monoclinic hafnium oxide, As substituting for O (As_{O}), O site with 4 Hf ligands, mean bond length 2.20 Å, net spin moment 0 μB when the charge is +3 and 1 μB when it is +2, metastable geometry at charge +2
functional: HISS
remark: it has rearranged away from the named sites; one charge is never the lowest (negative U)
mass-weighted displacement ΔQ between charge states +3 and +2: 4.35 amu^½ Å
maximum displacement of any atom between the q = +3 and q = +2 geometries: 0.38 Å

gallium nitride, Ga-site vacancy next to B substituting for Ga (V_{Ga}–B_{Ga}), N↑ − N↓ equivalent to 3 μB at q = 0 and 2 μB at q = -1, higher-lying local minimum at q = -1
functional: HISS
remark: the spin is unsure
mass-weighted displacement ΔQ between charge states 0 and -1: 1.81 amu^½ Å
maximum displacement of any atom between the q = 0 and q = -1 geometries: 0.12 Å